r2SCAN+U+rVV10 shifted to the HSE06 gap run on Br2ITi in Amm2 finished: long-wavelength index of refraction = 2.16, ε_∞ = 4.67, n at 589 nm = 2.33, static electronic birefringence = 0.181, birefringence at a wavelength of 589 nm = 0.246, optical absorption edge at 1 μm⁻¹ (direct transitions only) = 2.35 eV
r2SCAN meta-GGA run on Au2La3Sn4 in C2/m finished: interband ε_2 averaged over 800–2500 nm = 27